First-principles data

rhombohedral sodium hydrogen fluoride (NaHF2) in R-3m, Pt-for-Na substitution, 1-in-8 replacement by DFT-PBE => substitutional energy 7.15 eV
orthorhombic I4 Sb1 in Imma, Ge-for-Sb substitution, 1-in-6 replacement by PBE+D3(BJ) => substitutional energy 0.34 eV
beta-InSe in P63/mmc, P substituting for Se, 1 in 16 by PET-OMat-S (machine-learned potential) (remark: doubtful: it includes the strain energy of another functional's geometry) => substitutional energy 1.47 eV
rhombohedral Hf2CH in R-3m, O-for-C substitution, 1-in-7 replacement by SevenNet-l3i5 (machine-learned potential) => substitutional energy -2.11 eV
rhombohedral S1 Sb2 Te2 in R3m, Br-for-S substitution, 1-in-7 replacement by SevenNet-l3i5+D3(BJ) (machine-learned potential) => substitutional energy -0.55 eV
gamma-CuTi-type ZrAg, Au-for-Ag substitution, 1-in-16 replacement by MACE-MPA-0 (machine-learned potential) (remark: doubtful: it relaxed to a cell whose proportions differ from the given one's by over 8%) => substitutional energy -0.78 eV
tetragonal Rh1 Si3 Th1 in I4mm, Al-for-Si substitution (4-fold site), 1-in-15 replacement by PET-MAD-S 1.6 (machine-learned potential) => substitutional energy -0.41 eV
Mo1 S1 Te1, Bi-for-Te substitution in a sheet, 1-in-12 replacement by SevenNet-l3i5 (machine-learned potential) => substitutional energy 0.74 eV